DFT results

[HISS] InAl2AsSb2 in Imm2, (010) surface, 12.9 Å film: ionization potential (IP) = 5.56 eV
[r2SCAN] Ti₃GaO₆ in R3, no. 146 (remark: doubtful: two programs disagree under PBEsol): DOS near EF (about ±0.4 eV) = 0.380 states/eV per atom, spin polarization near EF = 79.78 %, maximum spin magnetic moment on a single atom = 1.044 μB
[PBEsol] RaSr₂F₆ in I4/mmm, no. 139: formation energy = -3.87 eV atom⁻¹
[PBEsol] RbSmC₂O₆ in C2/c, no. 15, (001)-oriented surface, 6.7 Å film: avg. NN distance rNN = 1.544 Å, distance between the top and bottom atomic planes of the slab = 5.242 Å, minimum atomic pair distance r_min = 1.275 Å
[MACE-MPA-0 (machine-learned potential)] InGa6P7 in R3m, Pb substituting for Ga (site 1 of 6), 1 in 18: energy of substitution = 1.94 eV
[SevenNet-0 (machine-learned potential)] Cr₂Fe in Fmmm, no. 69: formation energy = -0.03 eV atom⁻¹
[r2SCAN+D3(BJ)-ATM+SOC] ZrTi3N2 in Amm2, neutral Ti vacancy (site 2 of 2), 24-atom cell, from the pure elements: formation energy = 4.24 eV
[HSE06] Y₃PtAuAgIn₃ in P3, no. 143, neutral In-on-Y antisite, 27-atom cell: DOS near EF (about ±0.4 eV) = 0.338 states/eV per atom